Computed values

Compound & Case & Theory & Remark & Harmonic wavenumber of the guest with the glass held still (highest mode) [cm-1] & Harmonic wavenumber of the guest with the glass held still (2nd highest mode) [cm-1] & Harmonic wavenumber of the guest with the glass held still (3rd highest mode) [cm-1] \\
\hline
densified amorphous SiO2 & one Kr atom, at one cell's lowest site, centred 2.42 Å from the nearest atom of the undisturbed glass, closest contact Kr to O 2.82 Å, at rest & r2SCAN+rVV10 & the glass is a bond-switching model & 150 & 80 & 70 \\